At the PBE level, Al3Sc3Y2N8 (space group Pmm2, #25) shows a volumetric mass density of 4.622 g/cm^3, a mean distance to the closest neighbouring atom of 2.163 angstrom, a lattice parameter a of 3.128 angstrom, a cell parameter along the b axis of 4.610 angstrom, a cell parameter along the c axis of 12.60 angstrom and a mean nearest-neighbour (NN) distance of aluminum for a coordination number of 6 of 2.195 angstrom.